An O vacancy in monoclinic hafnia (charge -1, spin 1/2, on the O site with 4 Hf at a mean 2.20 Å, about C1 symmetry, nucleus: Hf with 7 O at 2.04 to 2.26 Å, 5.75 Å from the atom with the most spin) was studied in hybrid DFT (HSE06), where its net spin on the atom (in its Voronoi cell) equals 0.012 electrons, its net s spin on the atom (in its PAW sphere) equals 0.001 electrons and its net d spin on the atom (in its PAW sphere) equals 0.011 electrons.
Within PBEsol on HSE06 geometries, O on C's site next to a vacancy of Si in 3C-SiC (space group F-43m) (3C polytype, charge +1, spin 3/2, about C3v symmetry, nucleus: Si with 4 C at 1.88 to 1.89 Å, 4.6 Å from the atom with the most spin, mean of 3 alike) (remark: a state with opposed spins is lower; not HSE06's ground state) is found to have a net spin on the atom (in its Voronoi cell) of 0.008 electrons.
Within hybrid DFT (HSE06), interstitial C in zinc-blende SiGe (space group F-43m) (an ordered alloy, charge -1, spin 1/2, about Cs symmetry, nucleus: Ge with 1 C at 1.88 Å and 2 Si at 2.32 Å, with the most spin) is found to have a net spin on the atom (in its Voronoi cell) of 0.431 electrons, a net s spin on the atom (in its PAW sphere) of 0.019 electrons, a net p spin on the atom (in its PAW sphere) of 0.205 electrons and a net d spin on the atom (in its PAW sphere) of 0.001 electrons.
Within DD-PBE0 on HSE06 geometries, a vacancy of Hf in HfSiO4 (space group I41/amd) (charge -1, spin 1/2, about C1 symmetry, nucleus: Si with 4 O at 1.58 to 1.66 Å, 3.24 Å from the atom with the most spin) (remark: this charge is never the stable one) is found to have a net spin on the atom (in its Voronoi cell) of -0.001 electrons.